Simulation summary

crystal & system & method & remark & result \\
\hline
a-Al2O3 with a surface OH coverage of 7.2 per nm² & phenylphosphonic acid adsorbed, 1.11 nm² cell & transition-state theory on HSE06-D3(BJ)//r2SCAN+rVV10 & not checked against measurements; includes a surface proton's move; one patch of a glass that a learned potential made; the slab has a lower form & Arrhenius activation energy of molecular desorption (250 °C) 2.52 eV; log10 of the rate constant of molecular desorption in s⁻¹ (150 °C) -9.5; log10 of the rate constant of molecular desorption in s⁻¹ (250 °C) -3.8; log10 of the rate constant of molecular desorption in s⁻¹ (350 °C) 0.1; log10 of the rate constant of molecular desorption in s⁻¹ (450 °C) 2.9 \\
a-SiO2 with a surface OH coverage of 4.1 per nm² & tricarbonyl(trimethylenemethane)ruthenium adsorbed on a full inhibitor layer of (dimethylamino)trimethylsilane (bound by SiMe3(NMe2) + H* → SiC3H9* + C2H7N; 2.8 per nm²), less one molecule per cell,, 1.45 nm² cell & transition-state theory on r2SCAN+rVV10 & not checked against measurements; one patch of a glass that a learned potential made; the slab has a lower form; with estimated vibrations & Arrhenius activation energy of molecular desorption (250 °C) 0.55 eV; log10 of the prefactor of molecular desorption in s⁻¹ (250 °C) 17.6; log10 of the rate constant of molecular desorption in s⁻¹ (150 °C) 11.0; log10 of the rate constant of molecular desorption in s⁻¹ (250 °C) 12.3 \\
a-HfO2 with a surface OH coverage of 6.7 per nm² & (cyclopentadienyl)tris(dimethylamido)hafnium adsorbed on a full inhibitor layer of butanoic acid (bound by nPrCOOH + OH* → C4H7O2* + H2O; 5.0 per nm²), less one molecule per cell,, 1.19 nm² cell & transition-state theory on HSE06-D3(BJ)//r2SCAN+rVV10 & not checked against measurements; one patch of a glass that a learned potential made; with estimated vibrations & Arrhenius activation energy of molecular desorption (250 °C) 0.86 eV; log10 of the rate constant of molecular desorption in s⁻¹ (150 °C) 8.8; log10 of the rate constant of molecular desorption in s⁻¹ (250 °C) 10.8; log10 of the rate constant of molecular desorption in s⁻¹ (350 °C) 12.1 \\
amorphous Si3N4 with 4.3 NH2 and 4.3 NH per nm² & tricarbonyl(2,3-dimethylbutadiene)ruthenium adsorbed on a full inhibitor layer of butanal (bound by butanal → C4H8O*; 0.9 per nm²), 1.16 nm² cell & transition-state theory on ωB97M-V//r2SCAN+rVV10 & not checked against measurements; one patch of a glass that a learned potential made; the slab has a lower form; with estimated vibrations & Arrhenius activation energy of molecular desorption (250 °C) 0.74 eV; log10 of the rate constant of molecular desorption in s⁻¹ (150 °C) 9.6; log10 of the rate constant of molecular desorption in s⁻¹ (250 °C) 11.3; log10 of the rate constant of molecular desorption in s⁻¹ (350 °C) 12.4 \\
bare W(110) & (diisopropylamino)silane adsorbed, 1.13 nm² cell & transition-state theory on optB88-vdW//r2SCAN+rVV10 & not checked against measurements & Arrhenius activation energy of molecular desorption (250 °C) 2.98 eV; log10 of the rate constant of molecular desorption in s⁻¹ (150 °C) -16.5; log10 of the rate constant of molecular desorption in s⁻¹ (250 °C) -9.7; log10 of the rate constant of molecular desorption in s⁻¹ (350 °C) -5.1; log10 of the rate constant of molecular desorption in s⁻¹ (450 °C) -1.8 \\
clean Mo(110) & triethylaluminium adsorbed on a full inhibitor layer of (dimethylamino)trimethylsilane (bound by SiMe3(NMe2) → SiC5H14N* + ½ H2; 2.0 per nm²), 1.54 nm² cell & transition-state theory on optB88-vdW//r2SCAN+rVV10 & not checked against measurements; the inhibitors move aside, over an unknown barrier; with estimated vibrations & Arrhenius activation energy of molecular desorption (250 °C) 1.11 eV; log10 of the rate constant of molecular desorption in s⁻¹ (150 °C) 6.6; log10 of the rate constant of molecular desorption in s⁻¹ (250 °C) 9.2; log10 of the rate constant of molecular desorption in s⁻¹ (350 °C) 10.9 \\
TiN(111), with a full layer of O in the places of the next N, and H on one O in three, carrying the product of Mo(CO)6 → Mo(CO)5* + CO & H2 adsorbed, 0.93 nm² cell & transition-state theory on optB88-vdW//r2SCAN+rVV10 & not checked against measurements; the precursor's own reaction is doubtful & Arrhenius activation energy of molecular desorption (250 °C) 0.05 eV; log10 of the rate constant of molecular desorption in s⁻¹ (150 °C) 12.6; log10 of the rate constant of molecular desorption in s⁻¹ (250 °C) 12.7; log10 of the rate constant of molecular desorption in s⁻¹ (350 °C) 12.8; log10 of the rate constant of molecular desorption in s⁻¹ (450 °C) 12.8 \\
clean Cu(100) & MoOCl4 adsorbed, 1.01 nm² cell & transition-state theory on optB88-vdW//r2SCAN+rVV10 & not checked against measurements; a structure isn't fully relaxed & Arrhenius activation energy of molecular desorption (250 °C) 2.79 eV; log10 of the rate constant of molecular desorption in s⁻¹ (150 °C) -15.8; log10 of the rate constant of molecular desorption in s⁻¹ (250 °C) -9.5; log10 of the rate constant of molecular desorption in s⁻¹ (350 °C) -5.2; log10 of the rate constant of molecular desorption in s⁻¹ (450 °C) -2.1 \\
clean Ru(0001) & butanal adsorbed, 1.01 nm² cell & transition-state theory on rev-vdW-DF2//r2SCAN+rVV10 & this method missed its lab check on desorption & Arrhenius activation energy of molecular desorption (250 °C) 1.35 eV; log10 of the rate constant of molecular desorption in s⁻¹ (150 °C) 2.2; log10 of the rate constant of molecular desorption in s⁻¹ (250 °C) 5.3; log10 of the rate constant of molecular desorption in s⁻¹ (350 °C) 7.4; log10 of the rate constant of molecular desorption in s⁻¹ (450 °C) 8.8 \\